First-principles data

formula & symmetry & case & theory & remark & result & experimental value \\
\hline
Be12Nb & I4/mmm & - & MS-PBEl & - & DOS within ~0.4 eV of EF 0.193 states/eV per atom & - \\
Y2Cu4AlGe3 & P-4m2 & In substituting for Al, 1 in 4 & LDA & doubtful: it includes the strain energy of another functional's geometry & substitution energy 0.7 eV & - \\
Pd4Au3Sn2(010) slab & C2/m & 8.3 Å film & GGA-PBEsol & - & surface formation energy 1.3 J m-2 & - \\
CoNi6Cu & P4/mmm & neutral cobalt-on-nickel antisite defect (next to 4 Co and 8 Ni), 32-atom cell & GGA-PBEsol & - & DOS within ~0.4 eV of EF 1.229 states/eV per atom; spin polarization P close to the Fermi level -61.40 %; net magnetic moment of the simulation cell (spin only) 21.98 μ_B; max. atomic spin moment ms 1.762 μ_B & - \\
Ge3Se4(010) slab & C2/m & 5.6 Å film & r²SCAN & - & average distance from each atom to its closest neighbor 2.488 Å; film thickness measured between the outermost atomic centers 3.745 Å; closest atom–atom distance 2.424 Å & - \\
Hg2Be3Se3Te2 & Cm & - & PET-OMat-S (machine-learned potential) & - & average volume per atom 24 Å³/atom & - \\
Sn3Si6C(010) slab & Imm2 & 3.9 Å film & optB88-vdW & - & valence band maximum below the vacuum level 4.8 eV & - \\
ZrTi2VS8 & P-1 & neutral native titanium interstitial, 36-atom cell & HSE & - & DOS within ~0.4 eV of EF 0.080 states/eV per atom; spin polarization P close to the Fermi level 55.77 %; net magnetic moment of the simulation cell (spin only) 7 μ_B; max. atomic spin moment ms 2.021 μ_B & - \\
NbMoSe3Te & Pmn21 & - & rVV10 & - & lowest ω_opt(Γ) (< 0 if imaginary) 17.97 cm⁻¹ & - \\
InAl3PAs3 & P3m1 & neutral interstitial hydrogen, 48-atom cell & GGA-PBEsol & - & net magnetic moment of the simulation cell (spin only) 0.998 μ_B; max. atomic spin moment ms 0.059 μ_B & - \\
Mg3Zn8Ga & Cm & neutral vacant magnesium site (next to 3 Ga, 1 Mg and 12 Zn), 36-atom cell, from the pure elements & HSE & doubtful: it includes the strain energy of another functional's geometry & formation energy E_f 0.9 eV & - \\
VMnFeGa(110) slab & F-43m & 4.0 Å film & r2SCAN+rVV10 & doubtful & DOS within ~0.2 eV of EF 0.660 states/eV per atom; spin polarization P close to the Fermi level -6.68 %; max. atomic spin moment ms 3.720 μ_B & - \\
Ti4MoAl3 & I4/mmm & - & r²SCAN & doubtful: the average over energy may be far from the value at the Fermi level itself, and can even change the other way & DOS within ~0.4 eV of EF 0.756 states/eV per atom & - \\
Ag3Zn4Al2 & C2/m & neutral Zn vacancy (next to 6 Ag, 2 Al and 4 Zn), 36-atom cell, from the pure elements & GGA-PBEsol & doubtful & formation energy E_f 0.3 eV & - \\
HfMoO4 & Cmmm & neutral Mo vacancy, 24-atom cell & r²SCAN & doubtful: the average over energy may be far from the value at the Fermi level itself, and can even change the other way & DOS within ~0.4 eV of EF 0.139 states/eV per atom; spin polarization P close to the Fermi level 65.66 % & - \\
RbCaBrI2 & P21/m & tellurium at the bromine position, 1 in 6 & GGA-PBEsol & doubtful: the result may have an error that comes from the set-up or the analysis & max. atomic spin moment ms 0.549 μ_B & - \\
Bi2WO6 & P42/mnm & neutral interstitial hydrogen, 36-atom cell, from the pure elements & HSE & doubtful: it includes the strain energy of another functional's geometry & formation energy E_f 2.3 eV & - \\
antifluorite Li2O & - & - & revM11 & - & calculated maximum bandgap in the neighbourhood of the Fermi energy 12.04 eV; calculated highest occupied to lowest unoccupied eigenvalue gap 12.04 eV & band gap = 8.0 eV (single crystal) \\
Co2ZnSi(110) slab & P4/mmm & 15.2 Å film & LDA & doubtful: it includes the strain energy of another functional's geometry & surface formation energy 2.3 J m-2 & - \\
double perovskite Ca2CoTeO6 & - & indium at the calcium position, 1 in 8 & r²SCAN & doubtful & calculated maximum bandgap in the neighbourhood of the Fermi energy 0.743 eV; calculated highest occupied to lowest unoccupied eigenvalue gap 0.000 eV & - \\
Ti2Si5C7 & R3m & nitrogen at the carbon position (site 6 of 7), 3.57% N & N12 & doubtful & net magnetic moment of the simulation cell (spin only) 0.253 μ_B; max. atomic spin moment ms 0.040 μ_B & - \\
MgCd2Sn2Se5 & Cm & neutral Sn vacancy (site 2 of 2), 30-atom cell, from the pure elements & HSE & doubtful: it includes the strain energy of another functional's geometry & formation energy E_f 0.7 eV & - \\
Nb5Ir4Pd & P4/mmm & - & SevenNet-0 (machine-learned potential) & - & lowest ω_opt(Γ) (< 0 if imaginary) 34.53 cm⁻¹ & - \\
TaRhP & P31m & neutral interstitial carbon, 27-atom cell, from the pure elements & PET-MAD-S 1.6 (machine-learned potential) & - & formation energy E_f 1.6 eV & - \\